formula; symmetry; system; functional; result
tetragonal Sc3NbCo4; I4/mmm, no. 139; -; DFT (r2SCAN); states at the Fermi level 0.39 per eV per atom
Fe2Rh3Al; Cmmm; -; DFT (r2SCAN); energy of formation -0.54 eV per atom
Ba7Au4P; Cm; -; DFT (r2SCAN); "states at the Fermi level per eV per atom of its element (Ba 5d) 0.77; states at the Fermi level per eV per atom of its element (Au 5d) 0.023; states at the Fermi level per eV per atom of its element (P 3p) 0.30"
orthorhombic LaMg6Ni6; Immm, no. 71; -; DFT (r2SCAN); "permittivity at 633 nm (ε1) -10; permittivity at 633 nm (ε2) 16"
monoclinic MgPa8S17; C2/m, no. 12; -; DFT (r2SCAN); "nearest neighbours (Mg–S) 2.43 Å; nearest neighbours (Pa–S) 2.72 Å"
tetragonal NbRuPd2; P4/mmm, no. 123; 99Ru Mössbauer spectrum; DFT (r2SCAN); "isomer shift against Ru metal (Ru) -0.18 mm/s; quadrupole coupling (Ru) -0.39 mm/s; field gradient Vzz (Ru) -5.02 ×10²¹ V/m²; field gradient's asymmetry (Ru) 0.00"
monoclinic Ba3P14; P21/c, no. 14; -; r2SCAN with spin–orbit coupling; "valence spin splitting 0.00 meV; valence spin splitting coefficient α 0.00 eV Å; conduction spin splitting 0.00 meV; conduction spin splitting coefficient α 0.00 eV Å"
Zr6AuIn; P4/mmm; -; DFT (r2SCAN); "unscreened plasma energy of free electrons 3.43 eV; least unscreened plasma energy over polarisations 3.15 eV; lowest plasmon 15.78 eV; plasmonic quality −ε1/ε2 at 633 nm 0.57; sunlight absorbed by an opaque piece 36 %; daylight through a 10 nm film 25 %"